Simulation summary

| crystal | space group | case | method | density of states within about 0.2 eV of the Fermi level [states/eV per atom] |
|---|---|---|---|---|
| Zr-Pd-In compound ZrPdIn<sub>2</sub> | #63 | (001)-oriented surface, slab thickness = 10.4 Å | PBEsol | 0.650 |